crystal & space group & case & method & remark & result \\
\hline
Zn4MgTe5 & No. 156 & Sb_Te & r2SCAN+rVV10, against HSE06's band edges & - & defect acceptor level above the valence band edge 0.72 eV; trap depth of the deepest defect level, relative to the nearest band edge 0.72 eV \\
Ti2CaO5 & No. 59 & K_Ca & r2SCAN, against HSE06's band edges & - & defect acceptor level above the valence band edge 1.09 eV; trap depth of the deepest defect level, relative to the nearest band edge 1.09 eV \\
CdIn2SiAs4 & I-42m & Zn on In's site & a hydrogen-like model (on r2SCAN+rVV10's band mass) & a hydrogen-like estimate & defect acceptor level above the valence band edge 0.02 eV; trap depth of the deepest defect level, relative to the nearest band edge 0.02 eV \\
GaCdCuS3 & No. 8 & Mg_Ga & r2SCAN, against HSE06's band edges & - & defect acceptor level above the valence band edge 0.53 eV; trap depth of the deepest defect level, relative to the nearest band edge 0.53 eV; peak emission energy Eem of the defect 0.82 eV; classical capture barrier 2.48 eV \\
In3AgAs2Te2 & No. 115 & O_i & r2SCAN+rVV10, against HSE06's band edges & - & defect acceptor level above the valence band edge 0.38 eV; trap depth of the deepest defect level, relative to the nearest band edge 0.03 eV \\
As2O3 & No. 4 & F_i & r2SCAN+rVV10, against HSE06's band edges & - & defect acceptor level above the valence band edge 1.51 eV; trap depth of the deepest defect level, relative to the nearest band edge 1.51 eV \\
Ga2Ag2Se3S & No. 5 & N_Se & r2SCAN, against HSE06's band edges & - & defect acceptor level above the valence band edge 0.45 eV; trap depth of the deepest defect level, relative to the nearest band edge 0.45 eV; peak emission energy Eem of the defect 1.06 eV; classical capture barrier 2.01 eV \\
Bi2Sr4O & No. 107 & Rb_Sr & a hydrogen-like model (on r2SCAN+rVV10's band mass) & a hydrogen-like estimate & defect acceptor level above the valence band edge 0.01 eV; trap depth of the deepest defect level, relative to the nearest band edge 0.01 eV \\
GaZn2CuTe4 & No. 121 & Hg_Ga & r2SCAN, against HSE06's band edges & - & defect acceptor level above the valence band edge 0.12 eV; trap depth of the deepest defect level, relative to the nearest band edge 0.12 eV \\
Hf2(CN2)N2 & P-3m1 & Bi on Hf's site & r2SCAN, against HSE06's band edges & - & defect acceptor level above the valence band edge 0.80 eV; trap depth of the deepest defect level, relative to the nearest band edge 0.80 eV; peak emission energy Eem of the defect 2.11 eV; classical capture barrier 1.74 eV \\
SnMgAsP & No. 24 & F_i & a hydrogen-like model (on r2SCAN+rVV10's band mass) & a hydrogen-like estimate & defect acceptor level above the valence band edge 0.04 eV; trap depth of the deepest defect level, relative to the nearest band edge 0.04 eV \\
Bi2Si2O7 & No. 12 & S_i & r2SCAN, against HSE06's band edges & - & defect acceptor level above the valence band edge 2.28 eV; trap depth of the deepest defect level, relative to the nearest band edge 1.20 eV \\
Ga2Te3 & No. 9 & Mn_Ga & r2SCAN+rVV10, against HSE06's band edges & - & defect acceptor level above the valence band edge 0.07 eV; trap depth of the deepest defect level, relative to the nearest band edge 0.07 eV \\
SiN2 & No. 205 & Al_Si & r2SCAN, against HSE06's band edges & - & defect acceptor level above the valence band edge 0.37 eV; trap depth of the deepest defect level, relative to the nearest band edge 0.37 eV \\
tetragonal TiBaO3 & No. 99 & Sc_Ti & r2SCAN, against HSE06's band edges & - & defect acceptor level above the valence band edge 0.31 eV; trap depth of the deepest defect level, relative to the nearest band edge 0.31 eV \\
Ge2As2Se5 & P-3m1 & interstitial N & a hydrogen-like model (on r2SCAN+rVV10's band mass) & a hydrogen-like estimate & defect acceptor level above the valence band edge 0.00 eV \\
zinc-blende BP & F-43m & Sn on P's site & r2SCAN, against HSE06's band edges & - & defect acceptor level above the valence band edge 0.79 eV; trap depth of the deepest defect level, relative to the nearest band edge 0.79 eV \\
Ge4SeS3 & P-1 & Na on Ge's site & a hydrogen-like model (on r2SCAN+rVV10's band mass) & a hydrogen-like estimate & defect acceptor level above the valence band edge 0.04 eV; trap depth of the deepest defect level, relative to the nearest band edge 0.04 eV \\
α-HgS & - & Au_Hg & r2SCAN+rVV10, against HSE06's band edges & - & defect acceptor level above the valence band edge 0.76 eV; trap depth of the deepest defect level, relative to the nearest band edge 0.76 eV; peak emission energy Eem of the defect 0.86 eV; classical capture barrier 0.32 eV \\
PbCs2O2 & No. 2 & Au_Pb & r2SCAN+rVV10, against HSE06's band edges & - & defect acceptor level above the valence band edge 1.22 eV; trap depth of the deepest defect level, relative to the nearest band edge 1.22 eV \\
Mo3Al2O12 & No. 60 & Cd_Al & r2SCAN, against HSE06's band edges & - & defect acceptor level above the valence band edge 1.06 eV; trap depth of the deepest defect level, relative to the nearest band edge 1.06 eV \\
β-Ga2Se3 & Cc & Ni on Ga's site & r2SCAN, against HSE06's band edges & - & defect acceptor level above the valence band edge 0.66 eV; trap depth of the deepest defect level, relative to the nearest band edge 0.66 eV; peak emission energy Eem of the defect 1.17 eV; classical capture barrier 1.21 eV \\
Bi2Ge3O9 & No. 176 & Zn_Bi & r2SCAN, against HSE06's band edges & - & defect acceptor level above the valence band edge 0.93 eV; trap depth of the deepest defect level, relative to the nearest band edge 0.93 eV; peak emission energy Eem of the defect 2.00 eV; classical capture barrier 0.63 eV \\
zinc-blende GeSi & No. 216 & Mn_Si & r2SCAN, against HSE06's band edges & - & defect acceptor level above the valence band edge 0.53 eV; trap depth of the deepest defect level, relative to the nearest band edge 0.53 eV \\
SrSiO3 & No. 221 & Tl_Si & r2SCAN, against HSE06's band edges & - & defect acceptor level above the valence band edge 0.72 eV; trap depth of the deepest defect level, relative to the nearest band edge 0.72 eV \\
ZnBeSi2As4 & No. 82 & Lu_Si & a hydrogen-like model (on r2SCAN's band mass) & a hydrogen-like estimate & defect acceptor level above the valence band edge 0.05 eV; trap depth of the deepest defect level, relative to the nearest band edge 0.05 eV \\
BeHgTe2 & No. 122 & Na_Hg & a hydrogen-like model (on r2SCAN+rVV10's band mass) & a hydrogen-like estimate & defect acceptor level above the valence band edge 0.02 eV; trap depth of the deepest defect level, relative to the nearest band edge 0.02 eV \\
SnZnAsP & No. 24 & N_i & a hydrogen-like model (on r2SCAN's band mass) & a hydrogen-like estimate & defect acceptor level above the valence band edge 0.02 eV; trap depth of the deepest defect level, relative to the nearest band edge 0.02 eV \\
wurtzite-derived Mg2PN3 & - & Si_P & r2SCAN, against HSE06's band edges & - & defect acceptor level above the valence band edge 0.74 eV; trap depth of the deepest defect level, relative to the nearest band edge 0.74 eV \\
Y2Mo4O15 & P21/c & Sr on Y's site & r2SCAN, against HSE06's band edges & - & defect acceptor level above the valence band edge 1.21 eV; trap depth of the deepest defect level, relative to the nearest band edge 1.21 eV \\
Sr2BaO3 & No. 164 & Cs_Ba & r2SCAN, against HSE06's band edges & - & defect acceptor level above the valence band edge 0.99 eV; trap depth of the deepest defect level, relative to the nearest band edge 0.99 eV \\
AsS2 & P21 & In on As's site & r2SCAN+rVV10, against HSE06's band edges & - & defect acceptor level above the valence band edge 1.37 eV; trap depth of the deepest defect level, relative to the nearest band edge 0.69 eV \\